{"formula": "m-HfO2(-111) with surface hydroxyls present as bridging OH (2.3 nm⁻²) and terminal OH (2.3 nm⁻²)", "case": "bis(cyclopentadienyl)ruthenium adsorbed, cell footprint 1.31 nm², gas pressure set to 10 Pa", "xc": "transition-state theory on HSE06-D3(BJ)//r²SCAN+rVV10", "remark": "not checked against measurements; the reference surface relaxed to a lower form", "log10 of the equilibrium site occupancy (fraction of sites) by the intact molecule at 250 °C, neglecting reactions": -4.0}